DFT results

Task: estimate the HSE12s result for monoclinic C₂Sb₂O₆S₂ in No. 15 (6 GPa).
Answer: mean electron effective mass 0.93 electron masses

Task: estimate the SCAN result for trigonal V₂CoNi₂Si₄ in No. 156.
Answer: net magnetic moment 0.16 μB per atom

Q: What does BLYP give for tetragonal Ta₅Cu in No. 123?
A: The density of states within about 0.2 eV of the Fermi level is 1.069 states/eV per atom.

Task: estimate the EAM (force field) result for TiTaWCo in F-43m.
Answer: bulk modulus 170 GPa